Crystal	Symmetry	System	Functional	Remark	Result
Cu₃AsS₄	P-43m	In at the Cu position (InCu), 1 in 12	HSE06	-	electronic density of states near the Fermi level (within about 0.4 eV) 0.175 states/eV per atom
Y₄N₃ (11-20) surface	R-3m	5.2 Å film	r²SCAN	-	mean distance to the closest neighbouring atom 2.219 Å; film thickness (nucleus to nucleus) 3.730 Å; shortest interatomic contact 2.099 Å
WVS₂Se₂	P1	neutral Se vacancy (Vac_Se) (site 2 of 4), 24-atom cell	r2SCAN-L	-	electronic density of states near the Fermi level (within about 0.4 eV) 0.463 states/eV per atom
ordered Sn₀.₄Ge₀.₆	Cm	-	LDA	-	electronic density of states near the Fermi level (within about 0.4 eV) 0.066 states/eV per atom
Cd₂HgS₂Se	Imm2	Cl at the Se position (ClSe), 1 in 5	HSE06	doubtful: it includes the strain energy of another functional's geometry	ΔE_sub 0.32 eV
MgPb₃SnS₅ (11-20) surface	R3m	4.0 Å film	r²SCAN	-	VBM depth below vacuum 5.05 eV
ScPt2In	Fm-3m	(110) surface, 6.9 Å film	r²SCAN	-	mean distance to the closest neighbouring atom 2.745 Å; film thickness (nucleus to nucleus) 5.017 Å; shortest interatomic contact 2.664 Å
Au₂Ag₇Ga₂	C2/m	-	r²SCAN	-	shortest interatomic contact 2.641 Å